According to r2SCAN, the (001) surface of WCo8 (space group I4/mmm) (7.0 Å film) has a near-Fermi-level density of states (DOS, window half-width ≈ 0.2 eV) of 0.788 states/eV per atom, a spin polarisation in the vicinity of the Fermi level of -54.46 % and a maximum site-projected spin moment of 1.890 μB.